Relaxed structures from a DFT study of these cases:
- interstitial C in HfAl (Cmcm)
- interstitial C next to a vacancy of Hf in HfAl (Cmcm)
- off-center C on Al's site in HfAl (Cmcm)
- C at a vacancy of Al near Al on Hf's site in HfAl (Cmcm)
- interstitial C next to a vacancy of Al in HfAl (Cmcm)

They can include metastable forms and reference structures, such as a clean host or a free molecule. Learned potentials proposed many of the starting structures, and made any amorphous part.

A periodic cell (Al96CHf95), relaxed in r2SCAN:
192
Lattice="9.7542 10.8197 8.542 -9.7542 -10.8197 8.542 9.7542 -10.8197 -8.542" pbc="T T T"
Hf 6.525 -12.594 -5.359
Hf 11.377 -7.162 -5.35
Al 8.141 -10.068 -5.337
Hf 8.124 -7.174 -5.318
Hf 4.885 -14.472 -3.221
Al 4.886 -11.582 -3.206
Al 8.13 -11.588 -3.205
Hf 6.505 -9.055 -3.197
Hf 9.752 -9.054 -3.196
Al 6.476 -6.169 -3.188
Al 9.764 -6.17 -3.2
Al 12.99 -6.167 -3.208
Hf 1.647 -7.238 -1.175
Hf 1.622 -17.982 -1.056
Al 3.26 -15.462 -1.07
Hf 3.248 -12.578 -1.072
Hf 6.501 -12.576 -1.065
Al 1.605 -10.08 -1.073
Al 8.126 -10.06 -1.067
Al 4.869 -10.044 -1.063
Hf 8.129 -7.171 -1.064
Hf 11.381 -7.176 -1.066
Hf 4.831 -7.13 -1.05
Al 9.759 -4.652 -1.066
Al 12.999 -4.654 -1.065
Hf 3.246 -1.752 -1.072
Hf 9.755 -1.767 -1.061
Hf 13.009 -1.771 -1.061
Al 3.084 -4.627 -1.046
Al 6.515 -4.645 -1.049
Hf 6.487 -1.764 -1.046
Hf 16.28 -1.775 -1.048
Hf 0 -19.862 1.068
Al -0.027 -16.985 1.068
Al 3.272 -16.983 1.068
Hf 1.625 -14.477 1.068
Hf 4.886 -14.457 1.068
Al 1.601 -11.585 1.068
Al 4.864 -11.569 1.068
Al 8.126 -11.571 1.068
Hf 9.756 -9.062 1.068
Hf -0.01 -8.998 1.068
Hf 3.198 -9.039 1.068
Hf 6.504 -9.047 1.068
Al 3.19 -6.191 1.068
Al 6.506 -6.162 1.068
Al 9.763 -6.173 1.068
Al 12.986 -6.165 1.068
Hf 4.801 -3.671 1.068
Hf 14.627 -3.655 1.068
Hf 8.148 -3.641 1.068
Hf 11.378 -3.646 1.068
Al 1.657 -3.338 1.068
Al 4.856 -0.764 1.068
Al 8.13 -0.753 1.068
Al 11.383 -0.761 1.068
Al 14.633 -0.765 1.068
Al 17.916 -0.776 1.068
Al 1.622 -0.686 1.068
Al 0.211 -4.685 3.142
Al -3.263 -15.466 3.22
Al -0.008 -15.471 3.205
Al 3.26 -15.462 3.206
Hf -3.249 -12.581 3.2
Hf -0.003 -12.596 3.221
Hf 3.248 -12.578 3.207
Hf 6.501 -12.576 3.201
Al -1.616 -10.076 3.23
Al 1.605 -10.08 3.209
Al 8.126 -10.06 3.202
Al 4.869 -10.044 3.199
Hf 8.129 -7.171 3.2
Hf 11.381 -7.176 3.202
Hf -1.574 -7.103 3.213
Hf 4.831 -7.13 3.186
Al -3.243 -4.656 3.182
Al 9.759 -4.652 3.202
Al 12.999 -4.654 3.201
Al 3.084 -4.627 3.181
Al 6.515 -4.645 3.184
Hf 0.013 -1.783 3.201
Hf 3.246 -1.752 3.208
Hf 6.487 -1.764 3.182
Hf 9.755 -1.767 3.197
Hf 13.009 -1.771 3.196
Al 1.616 0.767 3.216
Al 4.872 0.761 3.199
Al 8.123 0.759 3.204
Al 11.386 0.761 3.197
Al 14.639 0.751 3.204
Hf 8.123 3.641 3.197
Hf 14.65 3.632 3.183
Hf 4.884 3.651 3.216
Hf 11.387 3.661 3.204
Hf 1.647 -7.238 3.311
Hf -1.624 -14.472 5.349
Hf 1.622 -14.467 5.339
Al -4.868 -11.581 5.34
Al 4.886 -11.582 5.341
Al 8.13 -11.588 5.341
Hf -3.263 -9.052 5.338
Hf 3.247 -9.054 5.34
Hf 6.505 -9.055 5.333
Hf 9.752 -9.054 5.332
Al -3.239 -6.162 5.332
Al 6.476 -6.169 5.324
Al 9.764 -6.17 5.336
Al 12.99 -6.167 5.344
Hf -1.579 -3.659 5.291
Hf 8.13 -3.652 5.329
Hf 4.847 -3.649 5.288
Hf 11.376 -3.647 5.339
Al 1.62 -0.763 5.342
Al 4.886 -0.761 5.337
Al 8.117 -0.766 5.325
Al 11.381 -0.764 5.327
Hf 3.252 1.759 5.33
Hf 6.491 1.768 5.34
Hf 9.764 1.772 5.327
Hf 13.001 1.765 5.338
Al 6.515 4.658 5.346
Al 9.776 4.676 5.316
Al 13.027 4.664 5.316
Hf -4.907 -14.469 5.39
Hf 4.885 -14.472 5.357
Al -1.637 -11.586 5.352
Al 1.627 -11.584 5.351
Hf 0.01 -9.048 5.351
Al 3.273 -6.156 5.362
Al 0.022 -6.143 5.361
Hf 1.63 -3.643 5.448
Al 8.138 0.744 7.447
Hf 4.856 3.65 7.449
Al -8.138 -10.053 7.462
Al -4.882 -10.059 7.478
Al -1.631 -10.06 7.474
Al 1.632 -10.059 7.48
Al 4.885 -10.069 7.473
Al 8.141 -10.068 7.473
Hf -4.87 -7.168 7.462
Hf -1.631 -7.179 7.481
Hf 1.633 -7.158 7.474
Hf 4.896 -7.188 7.494
Hf 8.124 -7.174 7.454
Al -0.037 -4.651 7.496
Al 3.303 -4.653 7.492
Al 9.746 -4.651 7.473
Al -3.232 -4.64 7.46
Al 6.491 -4.647 7.458
Hf -0.004 -1.762 7.481
Hf 3.256 -1.764 7.478
Hf 6.505 -1.761 7.478
Hf 9.752 -1.777 7.456
Al 1.631 0.759 7.474
Al 4.867 0.765 7.471
Hf 8.181 3.716 7.465
Al 9.966 6.134 7.536
Al 6.511 6.163 7.496
Hf 9.768 9.036 7.476
Hf -3.251 -9.057 9.61
Hf -0.005 -9.061 9.61
Hf 3.264 -9.063 9.61
Hf 6.512 -9.068 9.61
Hf -6.51 -9.047 9.61
Al -3.261 -6.161 9.61
Al -0.003 -6.175 9.61
Al 3.262 -6.174 9.61
Al 6.53 -6.166 9.61
Hf 1.632 -3.661 9.61
Hf -1.641 -3.633 9.61
Hf 4.902 -3.639 9.61
Hf 8.121 -3.634 9.61
Al 1.629 -0.762 9.61
Al 4.88 -0.753 9.61
Al 8.149 -0.734 9.61
Hf 3.246 1.771 9.61
Hf 6.502 1.755 9.61
C 8.173 3.366 9.61
Al 6.497 4.599 9.61
Hf 8.23 7.129 9.61
Al -0.037 -4.651 11.723
Al 3.303 -4.653 11.727
Hf -0.004 -1.762 11.738
Hf 3.256 -1.764 11.742
Al 1.631 0.759 11.746
Al 4.867 0.765 11.748
Al -3.232 -4.64 11.76
Hf 4.856 3.65 11.77
Hf 1.63 -3.643 13.771
Hf -1.579 -3.659 13.929
Al 1.62 -0.763 13.877
Hf 3.252 1.759 13.889

A periodic cell (Al95CHf96), relaxed in r2SCAN:
192
Lattice="9.7542 10.8197 8.542 -9.7542 -10.8197 8.542 9.7542 -10.8197 -8.542" pbc="T T T"
Hf 6.479 -12.583 -5.315
Al 8.144 -10.068 -5.341
Hf 8.133 -7.182 -5.348
Hf 11.378 -7.187 -5.344
Hf 4.873 -14.468 -3.194
Al 4.867 -11.576 -3.196
Al 8.116 -11.576 -3.199
Hf 6.504 -9.062 -3.212
Hf 9.766 -9.064 -3.198
Al 6.502 -6.173 -3.203
Al 9.754 -6.174 -3.206
Al 13.001 -6.167 -3.208
Hf 1.624 -18.007 -1.062
Al 3.243 -15.471 -1.066
Hf 3.247 -12.582 -1.063
Hf 6.503 -12.581 -1.065
Al 1.623 -10.062 -1.067
Al 4.878 -10.056 -1.068
Al 8.127 -10.056 -1.067
Hf 1.625 -7.18 -1.074
Hf 4.871 -7.169 -1.067
Hf 8.127 -7.169 -1.065
Hf 11.38 -7.173 -1.072
Al 6.496 -4.65 -1.06
Al 9.757 -4.652 -1.069
Al 13.007 -4.654 -1.069
Al 3.236 -4.641 -1.069
Hf 3.268 -1.752 -1.061
Hf 6.496 -1.766 -1.095
Hf 9.76 -1.763 -1.055
Hf 13.004 -1.767 -1.073
Hf 16.233 -1.764 -1.091
Hf 0.024 -19.887 1.068
Al 0.005 -16.993 1.068
Al 3.245 -16.99 1.068
Hf 1.62 -14.466 1.068
Hf 4.873 -14.466 1.068
Al 1.622 -11.578 1.068
Al 4.875 -11.577 1.068
Al 8.138 -11.579 1.068
Hf -0.002 -9.051 1.068
Hf 3.251 -9.056 1.068
Hf 6.5 -9.056 1.068
Hf 9.751 -9.053 1.068
Al 0.004 -6.151 1.068
Al 3.235 -6.161 1.068
Al 6.493 -6.167 1.068
Al 9.76 -6.17 1.068
Al 13.003 -6.171 1.068
Hf 8.14 -3.652 1.068
Hf 11.381 -3.651 1.068
Hf 1.597 -3.606 1.068
Hf 4.843 -3.616 1.068
Hf 14.622 -3.644 1.068
C 0.034 -2.063 1.068
Al 4.93 -0.753 1.068
Al 8.109 -0.762 1.068
Al 11.397 -0.76 1.068
Al 14.608 -0.757 1.068
Al 17.873 -0.812 1.068
Al -3.254 -15.471 3.206
Al 0.001 -15.475 3.206
Al 3.243 -15.471 3.201
Hf -3.248 -12.581 3.213
Hf 0 -12.586 3.2
Hf 3.247 -12.582 3.199
Hf 6.503 -12.581 3.201
Al -1.622 -10.061 3.205
Al 1.623 -10.062 3.202
Al 4.878 -10.056 3.203
Al 8.127 -10.056 3.203
Hf -1.628 -7.174 3.204
Hf 1.625 -7.18 3.21
Hf 4.871 -7.169 3.203
Hf 8.127 -7.169 3.2
Hf 11.38 -7.173 3.207
Al 0 -4.676 3.229
Al 6.496 -4.65 3.196
Al 9.757 -4.652 3.205
Al 13.007 -4.654 3.205
Al -3.267 -4.649 3.209
Al 3.236 -4.641 3.204
Hf 3.268 -1.752 3.196
Hf 6.496 -1.766 3.23
Hf 9.76 -1.763 3.19
Hf 13.004 -1.767 3.209
Hf 0.023 -1.721 3.219
Al 1.67 0.724 3.173
Al 4.865 0.763 3.2
Al 8.133 0.759 3.203
Al 11.382 0.759 3.203
Al 14.624 0.757 3.201
Hf 4.878 3.649 3.199
Hf 8.129 3.649 3.198
Hf 11.383 3.648 3.2
Hf 14.629 3.644 3.2
Hf -4.882 -14.461 5.347
Hf -1.629 -14.469 5.345
Hf 1.625 -14.464 5.341
Hf 4.873 -14.468 5.33
Al -4.894 -11.573 5.337
Al -1.614 -11.58 5.34
Al 1.624 -11.581 5.339
Al 4.867 -11.576 5.331
Al 8.116 -11.576 5.335
Hf -3.25 -9.061 5.343
Hf 0.004 -9.057 5.339
Hf 3.247 -9.054 5.337
Hf 6.504 -9.062 5.348
Hf 9.766 -9.064 5.334
Al -3.251 -6.171 5.342
Al -0.001 -6.174 5.348
Al 3.25 -6.165 5.339
Al 6.502 -6.173 5.338
Al 9.754 -6.174 5.342
Al 13.001 -6.167 5.343
Hf -1.635 -3.647 5.34
Hf 1.633 -3.64 5.34
Hf 4.872 -3.642 5.33
Hf 8.125 -3.649 5.332
Hf 11.38 -3.644 5.336
Al 4.86 -0.753 5.341
Al 8.14 -0.76 5.338
Al 11.378 -0.761 5.339
Al 1.669 -0.744 5.34
Hf 6.504 1.759 5.335
Hf 9.758 1.763 5.338
Hf 13.002 1.766 5.34
Al 6.503 4.648 5.336
Al 9.753 4.646 5.33
Al 13.004 4.654 5.338
Hf 3.255 1.776 5.353
Al 9.754 6.144 7.448
Al -8.085 -10.096 7.505
Al -4.889 -10.057 7.477
Al -1.621 -10.061 7.474
Al 1.627 -10.061 7.474
Al 4.87 -10.063 7.476
Al 8.144 -10.068 7.477
Hf -4.877 -7.171 7.479
Hf -1.626 -7.171 7.479
Hf 1.629 -7.172 7.477
Hf 4.875 -7.176 7.478
Hf 8.133 -7.182 7.483
Al 6.5 -4.652 7.472
Al 9.755 -4.655 7.472
Al -3.254 -4.649 7.477
Al 0.002 -4.645 7.474
Al 3.256 -4.649 7.474
Hf 0.005 -1.756 7.459
Hf 3.255 -1.762 7.489
Hf 6.506 -1.762 7.464
Hf 9.754 -1.766 7.477
Al 1.63 0.762 7.482
Al 4.885 0.759 7.478
Al 8.132 0.758 7.473
Hf 4.874 3.645 7.472
Hf 8.126 3.646 7.474
Al 6.487 6.171 7.469
Hf 9.777 9.099 7.458
Hf -6.489 -9.055 9.61
Hf 0.002 -9.062 9.61
Hf 6.51 -9.069 9.61
Hf -3.244 -9.043 9.61
Hf 3.249 -9.049 9.61
Al -3.248 -6.163 9.61
Al 0.002 -6.167 9.61
Al 3.252 -6.165 9.61
Al 6.501 -6.173 9.61
Hf 8.129 -3.652 9.61
Hf -1.624 -3.644 9.61
Hf 1.629 -3.645 9.61
Hf 4.878 -3.647 9.61
Al 1.615 -0.759 9.61
Al 4.893 -0.76 9.61
Al 8.125 -0.762 9.61
Hf 3.258 1.761 9.61
Hf 6.509 1.763 9.61
Al 6.499 4.649 9.61
Hf 8.116 7.161 9.61
Al -3.254 -4.649 11.742
Al 0.002 -4.645 11.746
Al 3.256 -4.649 11.746
Hf 3.255 -1.762 11.73
Al 1.63 0.762 11.738
Al 4.885 0.759 11.742
Hf 4.874 3.645 11.747
Hf 0.005 -1.756 11.76
Hf -1.635 -3.647 13.88
Hf 1.633 -3.64 13.879
Al 1.669 -0.744 13.879
Hf 3.255 1.776 13.866
